HfTaTe in P4/nmm by rVV10 => cell volume per atom 24 Å³/atom
Cd5HgSe6 in Cm, selenium-site iodine (ISe) (site 4 of 6), substituted fraction x = 1/18 by MS0 => calculated largest energy gap near the Fermi level 0.606 eV, calculated energy gap between occupied and unoccupied states 0.000 eV
KCaSbI6 (11-20) in P312, t_film = 15.7 Å by PBEsol => calculated Eg^dir 2.119 eV
SnGe2Se2Te (110) in Cmc2_1, t_film = 17.1 Å by TPSS (remark: doubtful: it includes the strain energy of another functional's geometry) => surface energy σ 0.1 J/m2